First-principles data

Task: estimate the r2SCAN meta-GGA result for LiIn3 (Pm-3m).
Answer: lattice constant a 4.505 Å, mass density 6.382 g cm⁻³, mean nearest-neighbour (NN) spacing 3.185 Å and average distance from In to its 12 nearest neighbors 3.185 Å

Q: What does HSE06 hybrid DFT give for the point defect Ir$_{Pt}$ in TiPtSi (F-43m) (1 in 8) (remark: doubtful)?
A: The net magnetic moment of the simulation cell (spin only) is 0.249 μ_B and the maximum atom-resolved spin moment is 0.042 μ_B.

Q: What does DFT (PBEsol) give for the point defect V$_{P}^{×}$ in ordered In$_{0.75}$Ga$_{0.25}$P$_{0.25}$Sb$_{0.75}$ (Amm2) (32-atom cell)?
A: The calculated HOMO-LUMO gap is 0.000 eV.

Task: estimate the PBE+D3(BJ) result for a neutral As vacancy in BeGePAs (R3m) (28-atom cell, from the pure elements) (remark: doubtful: it includes the strain energy of another functional's geometry).
Answer: defect formation enthalpy ΔH$_{f}$ 2.00 eV

Task: estimate the PBE+D3(BJ) result for the point defect V$_{Pb}^{×}$ (next to 3 Br and 3 I) in Pb$_{2}$SnBr$_{2}$I$_{4}$ (P3m1) (36-atom cell).
Answer: average outward breathing displacement of the defect's nearest neighbours -0.071 Å and maximum host-atom displacement Δr$_{max}$ 0.269 Å

Task: estimate the r2SCAN meta-GGA result for the (001) surface of rutile SnO$_{2}$ (8.1 Å film) (remark: doubtful: it includes the strain energy of another functional's geometry).
Answer: surface energy γ 2.32 J/m^2

Q: What does HSE06 hybrid DFT give for the (001) surface of Mg$_{2}$ZnO$_{3}$ (Immm) (4.5 Å film)?
A: The calculated E$_{g}$ (direct) is 1.754 eV.

Task: estimate the MACE-MPA-0 (machine-learned potential) result for NaCu$_{4}$S$_{3}$O (P3m1) (remark: doubtful: the cell and its end members may not have kept one structure).
Answer: mixing enthalpy with respect to P-3m1 NaCu$_{4}$S$_{4}$ and P-3m1 NaCu$_{4}$O$_{4}$ 27.98 meV atom⁻¹